Simulation summary

When As_Si-Zn_Si in diamond cubic silicon (lowest-energy configuration for each charge state) is calculated with DD-r2SCAN, the algebraically smallest eigenvalue of Pij, the elastic dipole tensor, in the -1 charge state with EF at the valence-band edge (positive if the crystal expands) is 1.9 eV, the second-largest principal value of the elastic dipole tensor Pij at q = -1 with the Fermi level at the valence band edge (positive sign for expansion) is 2.2 eV and the highest principal component of the elastic dipole tensor, P_max (charge state -1, Fermi level at the valence band maximum, positive for expansion of the host) is 2.2 eV.
We ran ωB97X-D3(BJ) on gaseous MoCl3(OtBu)⁺ (doublet, cation of: (tert-butoxo)trichloromolybdenum) and found that its min. Mo-Cl distance (centre to ligand) is 2.176 Å, its maximum Mo–Cl distance (central atom to ligand) is 2.189 Å, its r(Mo-O) is 1.732 Å, its smallest Cl–Mo–Cl valence angle is 102 deg, its largest Cl–Mo–Cl bond angle is 110 deg and its smallest Cl–Mo–O valence angle is 106 deg.
We ran B3LYP-D4/C-PCM with no outer waters on [Cu(C3H4N2)(H2O)4]²⁺ in aqueous solution (square pyramidal, doublet, ligand bound by 1 ring N, protonated at ring N; ligand, in any protonation state: imidazole) and found that its O–H distance for the bond involving the most positive hydrogen atom is 0.973 Å, its vibrational zero-point energy is 452.0 kJ mol⁻¹ and its coordination number of Cu is 5.
When dissociation of adsorbed CCCC into 2 adsorbed C2 on the Al/Ni-terminated NiAl(110) surface is calculated with rev-vdW-DF2, the transition-state C–C bond length for the bond being broken is 1.95 Å, the absolute value of the transition-state imaginary frequency, frozen slab is 441 1/cm, the net atomic Bader charges summed over the adsorbate in the transition state is -3.14 e and the ZPE difference between transition state and initial state is -0.03 eV.
We ran rev-vdW-DF2 on AlH(CH3)2I* on Al-terminated θ-CuAl2(001) (remark: this method missed its lab check) and found that its formation energy referenced to solid Al and gas-phase CH4, HI and H2 is -1.42 eV.
When an O atom (bonded to 1 In and 2 Ga at 1.83 to 2.28 Å) in amorphous InGaZnO4 with a low mass density of 5.24 g cm⁻³ (undefected host, quenched structure no. 7) is calculated with HSE06 on r2SCAN geometries (remark: such values missed their lab check; a learned potential made the glass), the nuclear quadrupole coupling constant C_Q of ¹⁷O is -4.59 MHz.
When an O atom (of a hydroxyl; neighbours Ga at 1.90 Å (which has 4 O), Ga at 1.96 Å (4 O); H at 0.995 Å; 0.99 Å from the defect) at an O vacancy holding two H (charge +2; as one H on metal and a hydroxyl; the missing O was bonded to 2 In and 1 Ga; nearest metals Ga at 1.9 Å, In at 2.1 Å, In at 2.2 Å, Ga at 3.2 Å and Ga at 3.2 Å) in amorphous phase of In-Ga-Zn-O with 1:3:2 cation stoichiometry is calculated with r2SCAN (remark: not checked against measurements; a learned potential made the glass; without the cell's charged background, about 0.2 eV higher per unit of positive charge; with the core hole its sign may differ), the initial-state O 1s core-level binding energy shift relative to the O average in the defect-free film is 0.91 eV and the O 1s BE shift (initial state only, same atom, defective minus pristine) is 1.47 eV.
We ran HSE06-D3(BJ)//r2SCAN+rVV10 on the etch step Cl2(g) → Cl (held as an anion, near the surface but with no covalent bond to it) + Cl (on the site's own Si and its neighbour Ge), with the surface's Si-Ge parted (the first reaction of Cl2 near the Si-Si back bond of (*Ge)(*GeCl)(*Si)SiCl) on (100)-(2×1) Si0.5Ge0.5 with one Cl on each dimer atom (surface area of 1.22 nm² per cell) (remark: not checked against measurements; one random arrangement of the alloy) and found that its pre-reaction adsorption energy, negative for a bound state is -0.21 eV and its reaction energy from the separated reactants to the product is -0.05 eV.